Computed values

1. glassy tantalum tellurium oxide (Ta/(Ta+Te) = 0.31): r2SCAN+rVV10 (remark: a learned potential made the glass) harmonic heat capacity (500 K) 0.394 J/(g K), harmonic heat capacity (600 K) 0.407 J/(g K)
2. a-Cu-Zr-Al (46 at.% Zr and 8 at.% Al, balance Cu): r2SCAN (remark: a learned potential made the glass) harmonic heat capacity (500 K) 0.333 J/(g K), harmonic heat capacity (600 K) 0.335 J/(g K)
3. amorphous Zr55Si37La8 oxide: r2SCAN+rVV10 (remark: a learned potential made the glass) harmonic heat capacity (100 K) 0.195 J/(g K), harmonic heat capacity (150 K) 0.302 J/(g K), harmonic heat capacity (200 K) 0.387 J/(g K), harmonic heat capacity (250 K) 0.452 J/(g K), harmonic heat capacity (300 K) 0.502 J/(g K), harmonic heat capacity (400 K) 0.571 J/(g K)
4. glassy SiAlZrON (32.1 at.% Si, 4.9 at.% Al, 3.7 at.% Zr, 20.2 at.% O and 39.2 at.% N): r2SCAN+rVV10 (remark: a learned potential made the glass) harmonic heat capacity (100 K) 0.180 J/(g K), harmonic heat capacity (150 K) 0.321 J/(g K), harmonic heat capacity (200 K) 0.449 J/(g K), harmonic heat capacity (250 K) 0.558 J/(g K), harmonic heat capacity (300 K) 0.650 J/(g K), harmonic heat capacity (400 K) 0.787 J/(g K)
5. glassy aluminum hafnium yttrium oxide (Hf/(Al+Hf+Y) = 0.2, Y/(Al+Hf+Y) = 0.07): r2SCAN+rVV10 (remark: a learned potential made the glass) harmonic heat capacity (100 K) 0.168 J/(g K), harmonic heat capacity (150 K) 0.276 J/(g K), harmonic heat capacity (200 K) 0.370 J/(g K), harmonic heat capacity (250 K) 0.446 J/(g K), harmonic heat capacity (300 K) 0.505 J/(g K), harmonic heat capacity (400 K) 0.585 J/(g K)
6. amorphous Ge5S81Te14: r2SCAN+rVV10 (remark: a learned potential made the glass) harmonic heat capacity (100 K) 0.296 J/(g K), harmonic heat capacity (150 K) 0.371 J/(g K), harmonic heat capacity (200 K) 0.419 J/(g K), harmonic heat capacity (250 K) 0.449 J/(g K), harmonic heat capacity (300 K) 0.469 J/(g K), harmonic heat capacity (400 K) 0.491 J/(g K)
7. a-Fe-B-Si (11.2 at.% B and 8.6 at.% Si, balance Fe): r2SCAN (remark: a learned potential made the glass) harmonic heat capacity (100 K) 0.241 J/(g K), harmonic heat capacity (150 K) 0.337 J/(g K), harmonic heat capacity (200 K) 0.394 J/(g K), harmonic heat capacity (250 K) 0.429 J/(g K), harmonic heat capacity (300 K) 0.451 J/(g K), harmonic heat capacity (400 K) 0.477 J/(g K)
8. glassy yttrium hafnium aluminum lanthanum oxide (Hf/(Y+Hf+Al+La) = 0.28, Al/(Y+Hf+Al+La) = 0.25, La/(Y+Hf+Al+La) = 0.18): r2SCAN+rVV10 (remark: a learned potential made the glass) harmonic heat capacity (100 K) 0.159 J/(g K), harmonic heat capacity (150 K) 0.237 J/(g K), harmonic heat capacity (200 K) 0.297 J/(g K), harmonic heat capacity (250 K) 0.342 J/(g K), harmonic heat capacity (300 K) 0.374 J/(g K), harmonic heat capacity (400 K) 0.416 J/(g K)
9. glassy hafnium silicon lanthanum oxide (Si/(Hf+Si+La) = 0.21, La/(Hf+Si+La) = 0.11): r2SCAN+rVV10 (remark: a learned potential made the glass) harmonic heat capacity (100 K) 0.132 J/(g K), harmonic heat capacity (150 K) 0.194 J/(g K), harmonic heat capacity (200 K) 0.243 J/(g K), harmonic heat capacity (250 K) 0.281 J/(g K), harmonic heat capacity (300 K) 0.309 J/(g K), harmonic heat capacity (400 K) 0.347 J/(g K)
10. a-Co-B (27 at.% B, balance Co): r2SCAN (remark: a learned potential made the glass) harmonic heat capacity (500 K) 0.507 J/(g K), harmonic heat capacity (600 K) 0.517 J/(g K)
11. amorphous Si58Al42 oxynitride with 55% N: r2SCAN+rVV10 (remark: a learned potential made the glass) harmonic heat capacity (100 K) 0.198 J/(g K), harmonic heat capacity (150 K) 0.358 J/(g K), harmonic heat capacity (200 K) 0.503 J/(g K), harmonic heat capacity (250 K) 0.627 J/(g K), harmonic heat capacity (300 K) 0.730 J/(g K), harmonic heat capacity (400 K) 0.881 J/(g K)
12. glassy aluminum hafnium oxide (Hf/(Al+Hf) = 0.38): r2SCAN+rVV10 (remark: a learned potential made the glass) harmonic heat capacity (500 K) 0.516 J/(g K), harmonic heat capacity (600 K) 0.539 J/(g K)
13. amorphous Sb25Ag5Se50Te20: r2SCAN+rVV10 (remark: a learned potential made the glass) harmonic heat capacity (500 K) 0.245 J/(g K), harmonic heat capacity (600 K) 0.245 J/(g K)
14. glassy Te-Ge (34 at.% Ge, balance Te): r2SCAN+rVV10 (remark: a learned potential made the glass) harmonic heat capacity (100 K) 0.182 J/(g K), harmonic heat capacity (150 K) 0.205 J/(g K), harmonic heat capacity (200 K) 0.215 J/(g K), harmonic heat capacity (250 K) 0.220 J/(g K), harmonic heat capacity (300 K) 0.222 J/(g K), harmonic heat capacity (400 K) 0.225 J/(g K)
15. glassy Al2SiO5: r2SCAN+rVV10 (remark: a learned potential made the glass) harmonic heat capacity (100 K) 0.231 J/(g K), harmonic heat capacity (150 K) 0.400 J/(g K), harmonic heat capacity (200 K) 0.547 J/(g K), harmonic heat capacity (250 K) 0.669 J/(g K), harmonic heat capacity (300 K) 0.768 J/(g K), harmonic heat capacity (400 K) 0.910 J/(g K)
16. glassy lanthanum zirconium hafnium oxide (La0.8Zr0.13Hf0.07O1.6): r2SCAN+rVV10 (remark: a learned potential made the glass) harmonic heat capacity (100 K) 0.171 J/(g K), harmonic heat capacity (150 K) 0.241 J/(g K), harmonic heat capacity (200 K) 0.288 J/(g K), harmonic heat capacity (250 K) 0.319 J/(g K), harmonic heat capacity (300 K) 0.339 J/(g K), harmonic heat capacity (400 K) 0.364 J/(g K)
17. amorphous Ti84Zr16 oxide: r2SCAN+rVV10 (remark: a learned potential made the glass) harmonic heat capacity (100 K) 0.221 J/(g K), harmonic heat capacity (150 K) 0.365 J/(g K), harmonic heat capacity (200 K) 0.480 J/(g K), harmonic heat capacity (250 K) 0.566 J/(g K), harmonic heat capacity (300 K) 0.629 J/(g K), harmonic heat capacity (400 K) 0.711 J/(g K)
18. glassy SiAlON (39.7 at.% Si, 3 at.% Al, 4 at.% O and 53.3 at.% N): r2SCAN+rVV10 (remark: a learned potential made the glass) harmonic heat capacity (500 K) 0.956 J/(g K), harmonic heat capacity (600 K) 1.03 J/(g K)
19. glassy tantalum silicon aluminum oxide (Si/(Ta+Si+Al) = 0.23, Al/(Ta+Si+Al) = 0.08): r2SCAN+rVV10 (remark: a learned potential made the glass) harmonic heat capacity (500 K) 0.413 J/(g K), harmonic heat capacity (600 K) 0.431 J/(g K)
20. amorphous Si50La21B19P10 oxide: r2SCAN+rVV10 (remark: a learned potential made the glass) harmonic heat capacity (100 K) 0.234 J/(g K), harmonic heat capacity (150 K) 0.342 J/(g K), harmonic heat capacity (200 K) 0.431 J/(g K), harmonic heat capacity (250 K) 0.504 J/(g K), harmonic heat capacity (300 K) 0.566 J/(g K), harmonic heat capacity (400 K) 0.660 J/(g K)
21. amorphous Ge48Sb14Te38: r2SCAN+rVV10 (remark: a learned potential made the glass) harmonic heat capacity (500 K) 0.245 J/(g K), harmonic heat capacity (600 K) 0.246 J/(g K)
22. glassy Al-La-Y-O (cation ratio Al:La:Y = 64:18:18): r2SCAN+rVV10 (remark: a learned potential made the glass) harmonic heat capacity (100 K) 0.200 J/(g K), harmonic heat capacity (150 K) 0.313 J/(g K), harmonic heat capacity (200 K) 0.407 J/(g K), harmonic heat capacity (250 K) 0.480 J/(g K), harmonic heat capacity (300 K) 0.537 J/(g K), harmonic heat capacity (400 K) 0.612 J/(g K)
23. a-Co-Cr-B (30 at.% Cr and 13 at.% B, balance Co): r2SCAN (remark: a learned potential made the glass) harmonic heat capacity (500 K) 0.470 J/(g K), harmonic heat capacity (600 K) 0.477 J/(g K)
24. glassy IGTO (Sn:Ga:In = 39:37:24): r2SCAN+rVV10 (remark: a learned potential made the glass) harmonic heat capacity (500 K) 0.473 J/(g K), harmonic heat capacity (600 K) 0.489 J/(g K)
25. a-Co-Ga-Zr (20 at.% Ga and 12 at.% Zr, balance Co): r2SCAN (remark: a learned potential made the glass) harmonic heat capacity (500 K) 0.374 J/(g K), harmonic heat capacity (600 K) 0.377 J/(g K)
26. glassy InTe4: r2SCAN+rVV10 (remark: a learned potential made the glass) harmonic heat capacity (500 K) 0.198 J/(g K), harmonic heat capacity (600 K) 0.198 J/(g K)
27. glassy zinc tin gallium indium oxide (Sn/(Zn+Sn+Ga+In) = 0.3, Ga/(Zn+Sn+Ga+In) = 0.29, In/(Zn+Sn+Ga+In) = 0.05): r2SCAN+rVV10 (remark: a learned potential made the glass) harmonic heat capacity (100 K) 0.190 J/(g K), harmonic heat capacity (150 K) 0.279 J/(g K), harmonic heat capacity (200 K) 0.347 J/(g K), harmonic heat capacity (250 K) 0.398 J/(g K), harmonic heat capacity (300 K) 0.436 J/(g K), harmonic heat capacity (400 K) 0.483 J/(g K)
28. glassy Te-Ge-As (24 at.% Ge and 20 at.% As, balance Te): r2SCAN+rVV10 (remark: a learned potential made the glass) harmonic heat capacity (100 K) 0.184 J/(g K), harmonic heat capacity (150 K) 0.210 J/(g K), harmonic heat capacity (200 K) 0.222 J/(g K), harmonic heat capacity (250 K) 0.228 J/(g K), harmonic heat capacity (300 K) 0.232 J/(g K), harmonic heat capacity (400 K) 0.235 J/(g K)
29. glassy Si:H (32 at.% H, 1.885 g/cc): r2SCAN+rVV10 (remark: a learned potential made the glass; the alloy has partly unmixed) harmonic heat capacity (500 K) 1.03 J/(g K), harmonic heat capacity (600 K) 1.08 J/(g K)
30. glassy Se-Ge-As (32 at.% Ge and 13 at.% As, balance Se): r2SCAN+rVV10 (remark: a learned potential made the glass) harmonic heat capacity (100 K) 0.221 J/(g K), harmonic heat capacity (150 K) 0.267 J/(g K), harmonic heat capacity (200 K) 0.289 J/(g K), harmonic heat capacity (250 K) 0.302 J/(g K), harmonic heat capacity (300 K) 0.309 J/(g K), harmonic heat capacity (400 K) 0.316 J/(g K)
31. glassy Se-Ge-Si-As (20 at.% Ge, 12 at.% Si and 5 at.% As, balance Se): r2SCAN+rVV10 (remark: a learned potential made the glass) harmonic heat capacity (500 K) 0.339 J/(g K), harmonic heat capacity (600 K) 0.342 J/(g K)
32. glassy W-N (33 at.% N, balance W): r2SCAN (remark: a learned potential made the glass) harmonic heat capacity (500 K) 0.181 J/(g K), harmonic heat capacity (600 K) 0.185 J/(g K)